First-principles data

[scalar-relativistic Hartree-Fock] free pair of neutral copper and iridium atoms, lowest-energy electronic solution found, vs. two non-interacting atoms (remark: not checked against measurements; lacks spin-orbit coupling, which matters here): pair potential V(r) at r = 1.6 Å = 11.57 eV, pair potential V(r) at r = 1.8 Å = 4.616 eV, pair potential V(r) at r = 2 Å = 1.585 eV, pair potential V(r) at r = 2.2 Å = 0.305 eV
[scalar-relativistic r²SCAN] free pair of neutral aluminum and argon atoms, lowest-energy electronic solution found, vs. two non-interacting atoms (remark: not checked against measurements): pair potential V(r) at r = 0.9 Å = 106.8 eV, pair potential V(r) at r = 1 Å = 75.35 eV, pair potential V(r) at r = 1.1 Å = 52.17 eV, pair potential V(r) at r = 1.2 Å = 35.45 eV, pair potential V(r) at r = 1.3 Å = 23.90 eV, pair potential V(r) at r = 1.4 Å = 16.13 eV